Task: estimate the rev-vdW-DF2 result for CH<sub>2</sub>C(C)NH<sub>2</sub> on the mixed cobalt/silicon-terminated CoSi<sub>2</sub> (110) surface.
Answer: d(C–N) in the adsorbate 1.46 angstrom and d(N–H) in the adsorbate 1.03 angstrom